Computed values

formula & space group & functional & remark & highest-frequency Γ mode without LO–TO splitting [1/cm] \\
\hline
HfTiNi4Si4 & Cmmm & MACE-MPA-0 (machine-learned potential) & without LO-TO splitting & 482 \\
BaAl2Ti2O8 & P-3 & DFT (PBEsol) & without LO-TO splitting & 1003 \\
Tl2TeO4 & I4/mmm & SevenNet-0 (machine-learned potential) & doubtful: it relaxed to a cell whose proportions differ from the given one's by over 8%; without LO-TO splitting & 639 \\
ordered Sr0.25Ca0.75Ag & P3m1 & DFT (PBEsol) & without LO-TO splitting & 186 \\
Zr2PtNiGe2 & R3m & MACE-MPA-0 (machine-learned potential) & without LO-TO splitting & 233 \\
Ni7Ag2 & P-62m & EAM (force field) & without LO-TO splitting & 275 \\
C16H10CdN4O2 & P-1 & r²SCAN+D3(BJ) & without LO-TO splitting & 3202 \\
Sr3Y2MoO9 & P-3m1 & PET-OMat-S (machine-learned potential) & without LO-TO splitting & 773 \\
Tl3Na6SbAs2O12 & I222 & SevenNet-0 (machine-learned potential) & without LO-TO splitting & 754 \\
ordered Cd0.4Hg0.2Zn0.4Te & I-4m2 & PET-MAD-S 1.6+D3(BJ) (machine-learned potential) & without LO-TO splitting & 189 \\
K2CP2 & I4/mmm & SevenNet-0 (machine-learned potential) & without LO-TO splitting & 1063 \\
Co3CuAl3 & R3m & EAM (force field) & doubtful: it relaxed to a cell whose proportions differ from the given one's by over 8%; without LO-TO splitting & 304 \\
FePt7Si2 & I4/mmm & MACE-MPA-0 (machine-learned potential) & without LO-TO splitting & 377 \\
AgScInAl & Pmmm & PET-OMAD-S (machine-learned potential) & without LO-TO splitting & 270 \\
ErZr2Ga4 & I4/mmm & MACE-MPA-0 (machine-learned potential) & without LO-TO splitting & 201 \\
WMo2Co & R-3m & EAM (force field) & doubtful: it relaxed to a cell whose proportions differ from the given one's by over 8%; without LO-TO splitting & 230 \\